Calculated properties

clean Ge(001)-2×1, reaction SiCl2(g) → SiCl2* (addition to dangling bonds; the Si atom bridges the two sites) at neighbouring atoms of two dimers in one row (bare Ge and bare Ge), 2.56 nm² cell / r2SCAN+rVV10 / length of the new Si-Ge bond in the product (shorter of two) 2.46 Å / length of the new Si-Ge bond in the product (longer of two) 2.47 Å